Simulation summary

| compound | space group | case | expt. | functional | remark | result |
|---|---|---|---|---|---|---|
| SrFe<sub>2</sub>HfO<sub>6</sub> | R3 | - | - | r2SCAN meta-GGA | doubtful | hole mass (harmonic mean over directions) 2.776 m_e |
| PbTe | P6<sub>3</sub>/mmc | - | PbTe (halite, Fm-3m): hole mass = 0.14 m_e (density-of-states) | r2SCAN meta-GGA | - | hole mass (harmonic mean over directions) 0.220 m_e |
| LiAgF<sub>2</sub> | Cm | -0.8% uniaxial strain along [100] | - | DFT (PBEsol) | doubtful: the differences between the cells may be largely numerical noise or rounding | hole mass (harmonic mean over directions) 3.443 m_e |
| ZrGeSi2O8 | P2/m | +2% biaxial strain in the (100) plane, other dimensions held | - | DFT (PBE) | - | hole mass (harmonic mean over directions) 1.726 m_e; energy relative to the unstrained cell 13.05 meV/atom; mean in-plane stress, positive in tension 10.51 GPa |
| Mg<sub>2</sub>GeSiN<sub>4</sub> | P2<sub>1</sub> | - | - | PBE+D3 | - | hole mass (harmonic mean over directions) 1.592 m_e |
| Cd<sub>3</sub>ZnSe<sub>4</sub> | P3m1 | +1.5% uniaxial strain along [11-20] | - | DFT (PBEsol) | - | hole mass (harmonic mean over directions) 0.171 m_e; energy relative to the unstrained cell 0.793 meV/atom; uniaxial stress, positive in tension 0.684 GPa |
| W2Mo2SSe7 | Pm | +4.5% biaxial strain in the (001) plane | - | r2SCAN+rVV10 | - | hole mass (harmonic mean over directions) 0.680 m_e |
| MgZnSi<sub>2</sub>N<sub>4</sub> | Pc | +1.2% uniaxial strain along [010] | - | vdW-DF2 | - | hole mass (harmonic mean over directions) 1.201 m_e |